Computed values

[r2SCAN meta-GGA] CsSbO2 [C2/c, monoclinic], (010) surface, terminated by Cs over Sb, from the bulk band edges: electron affinity = 0.88 eV